Calculated properties

At the r2SCAN level, orthorhombic Ta6Bi6SrBa2O27 (031) (No. 71) shows a surface energy of 1.05 J/m2. According to r2SCAN+rVV10, tetragonal AgLaSb2 (102) (No. 129) has a surface energy of 0.91 J/m2.